{"compound": "RuAl", "space_group": "Pm-3m", "system": "cleavage through a sheet of Al on Ru sites in the (110) plane, 1.99 Al per nm² or 1 per 4 primitive cells of the plane, neutral cell, cut between atomic planes 2.11 Å apart, with Ru and Al outermost on both sides", "method": "DFT (r2SCAN)", "remark": "r2SCAN probably overstates the clean faces' magnetism", "traction (at a rigid opening of 0.25 Å) [GPa]": 25.5, "traction (at a rigid opening of 0.45 Å) [GPa]": 32.7, "traction (at a rigid opening of 0.55 Å) [GPa]": 33.4, "traction (at a rigid opening of 0.65 Å) [GPa]": 32.8, "traction (at a rigid opening of 0.9 Å) [GPa]": 28.0, "traction (at a rigid opening of 1.4 Å) [GPa]": 16.0}